Computed values

## a-InGaZnO4 (cooling rate 3 K/ps), In atom (bonded to 5 O; to 4 O without the defect; 2.59 Å from the defect) at interstitial H (charge -1; as a hydroxyl; nearest metals Ga at 2.4 Å, In at 2.5 Å, Zn at 2.6 Å, In at 2.6 Å and Ga at 3.5 Å)
HSE06 on r2SCAN geometries results
remark: such values missed their lab check, which had only other elements; a learned potential made the glass; metals trap two of the electrons, and in HSE06 such forms are almost never as stable as charge +1; includes a lasting rearrangement of the glass
quadrupole coupling constant C_Q of ¹¹⁵In: -288 MHz